DFT results

Calculations on As incorporated on the Si sublattice neighboring Cl incorporated on the C sublattice in 4H-SiC in #186 (4H polytype, charge -1, spin 1/2, on the hexagonal site of C and the hexagonal site of Si, about C1 symmetry, nucleus: C with 4 Si at 1.84 to 1.89 Å, 1.84 Å from the atom with the most spin) with PBEsol on HSE06 geometries yield a ¹³C isotropic hyperfine parameter a$_{iso}$ of 24.0 MHz, an anisotropic ¹³C HFC A$_{aniso}$ (A∥ = A$_{iso}$ + 2A_aniso) of 2.01 MHz and a spin density integrated over the atom's Voronoi cell of 0.029 electrons.

With r²SCAN on HSE06 geometries, we obtain for Ag at a substitutional site in diamond (C) (charge +1, spin 1, about C3v symmetry, nucleus: C with 4 C at 1.53 to 1.56 Å, 2.55 Å from the atom with the most spin, mean of 3 alike) (remark: in a test radical the isotropic part was over 25% off the all-electron value) a ¹³C isotropic hyperfine parameter a$_{iso}$ of 6.92 MHz and an anisotropic ¹³C HFC A$_{aniso}$ (A∥ = A$_{iso}$ + 2A_aniso) of -0.56 MHz.